Compound	Space group	System	Functional	γ_surf [J m⁻²]
Ag2Pt3	No. 139	(110) face, film thickness 7.8 Å	GGA-PBEsol	1.73